Simulation summary

NiCuZn2 [P4/mmm, no. 123]; PBE; ΔHf: -0.16 eV/atom
CdBeSeTe [P3m1, no. 156], (11-20) surface, film 6.2 angstroms in thickness; PBE+D3(BJ); ionization potential: 5.71 eV